Simulation summary

crystal & case & theory & remark & initial-state Zn 1s binding-energy shift (relative to its element's mean in the defect-free film) [eV] & initial-state Zn 1s binding-energy shift (relative to the same atom without the defect) [eV] \\
\hline
low-density non-crystalline InGaZnO$_{4}$ (mass density 4.75 g/cm³) & Zn atom (bonded to 3 O and 1 H; to 4 O without the defect; 1.63 Å from the defect) at an O vacancy holding one H (charge -1; as H on metal; the missing O was bonded to 1 In, 1 Ga and 1 Zn; nearest metals Zn at 1.6 Å, Ga at 2.0 Å, In at 2.5 Å, Ga at 3.2 Å and Zn at 3.7 Å) & r2SCAN & not checked against measurements; a learned potential made the glass; metals trap two of the electrons, and in HSE06 such forms are almost never as stable as charge +1; without the cell's charged background, about 0.2 eV higher per unit of positive charge; with the core hole its sign may differ & 0.67 & 0.25 \\
amorphous In-Ga-Zn-O (In:Ga:Zn = 1:3:6) & Zn atom (bonded to 4 O; 2.75 Å from the defect) at interstitial H (charge -1; as a hydroxyl; nearest metals Zn at 2.4 Å, Zn at 2.4 Å, In at 2.6 Å, Zn at 2.7 Å and Zn at 2.7 Å) & r2SCAN & not checked against measurements; a learned potential made the glass; metals trap two of the electrons, and in HSE06 such forms are almost never as stable as charge +1; without the cell's charged background, about 0.2 eV higher per unit of positive charge; with the core hole its sign may differ & -0.33 & -0.05 \\
amorphous In-Ga-Zn oxide (In:Ga:Zn = 3:1:2) & Zn atom (bonded to 4 O; 3.76 Å from the defect) at an O vacancy (charge +2; the missing O was bonded to 1 In, 1 Ga and 2 Zn; nearest metals Zn at 2.0 Å, Zn at 2.3 Å, In at 2.6 Å, Ga at 2.6 Å and In at 3.3 Å) & r2SCAN & not checked against measurements; a learned potential made the glass; without the cell's charged background, about 0.2 eV higher per unit of positive charge; with the core hole its sign may differ & 0.11 & 0.09 \\